First-principles data

[r2SCAN] Ti4GaSi7 (I-4m2): interband ε2 (3 eV) = 21, interband ε2 (5 eV) = 15